Calculated properties

When electrons as charge carriers in monoclinic InVO4 in C2/m, monoclinic is calculated with r2SCAN+SOC, the thermoelectric power (TEP) at 900 K with doping of 1e+18 per cubic centimetre is -761 uV/K, the thermoelectric power (TEP) at 900 K with doping of 1e+19 per cubic centimetre is -563 uV/K, the thermoelectric power (TEP) at 900 K with doping of 1e+20 per cubic centimetre is -364 uV/K and the thermoelectric power (TEP) at 900 K with doping of 1e+21 per cubic centimetre is -164 uV/K.
When Ca2CoTaO6 in P21/m, monoclinic is calculated with r2SCAN+U and HSE06, the optical permittivity ε_opt is 4.96, the ionic dielectric constant is 48.4, the refractive index n is 2.23, the Δn is 0.256, the sub-bandgap reflectance is 0.145 and the electronic dipole polarizability is 15.8 Å³ per formula unit.
When hole carriers in Bi2OSe2 in P4/nmm, tetragonal is calculated with HSE06+SOC, the highest power factor normalised by the relaxation time at 300 K is 24 ×10¹⁰ W/(m K² s), the highest power factor normalised by the relaxation time at 600 K is 50 ×10¹⁰ W/(m K² s) and the highest power factor normalised by the relaxation time at 900 K is 79 ×10¹⁰ W/(m K² s).
When Zn4P6N12Se in I-43m, cubic is calculated with r2SCAN (remark: without LO-TO splitting), the ω_max(Γ) is 1140 cm-1.
We ran r2SCAN+rVV10 and r2SCAN on WMo2Se4S2 in P3m1, trigonal and found that its mean polar LO phonon energy is 37 meV.
When KMgIrCl6 in P-31c (at 300 K) is calculated with r2SCAN+rVV10, the median speed of the phonons responsible for heat conduction along the hardest heat-flow direction is 0.93 km/s and the median lifetime of heat-carrying phonons along the direction of lowest thermal conductivity is 6.0 ps.
When rock-salt CaS in Fm-3m is calculated with HSE06, the optical permittivity ε_opt is 4.44, the refractive index n is 2.11, the Δn is 0.000, the sub-bandgap reflectance is 0.127 and the electronic dipole polarizability is 5.89 Å³ per formula unit.
We ran r2SCAN+rVV10 and HSE06 on Ni(O2)2F2 in Pca21, orthorhombic and found that its vibrational frequency with the highest IR intensity is 495 cm-1, its maximum IR mode intensity is 189 km/mol, its total IR intensity is 1059 km/mol and its highest longitudinal-optic (LO) polar mode frequency is 1532 cm-1.